DFT results

| formula | case | theory | remark | Bader charge on O in the ground state [e] | QTAIM charge of O in the presence of the core hole, including the hole's charge [e] |
|---|---|---|---|---|---|
| amorphous SiO2 with 4.1 Si-CH3 groups/nm² | surface O atom (bonded to 2 Si; 3.8 Å below the adsorbate-free surface's top heavy atom) beside reacted XeF2 (split into Xe (with no bond to the surface), CH3F (with CH3 from the slab, with no bond to the surface) and F (on Si)), coverage 0.69 per nm² | r2SCAN on r2SCAN+rVV10 geometries | one small patch, and a learned potential made the glass; other products may be lower | -1.62 | -0.90 |